Simulation summary

| Compound | Space group | Functional | Electron effective mass m* [m0] |
|---|---|---|---|
| Na₂KAt₃ | P3̄m1 | LDA | 0.19 |
| NaRa₂O₆I | Fm3̄m | r2SCAN | 0.46 |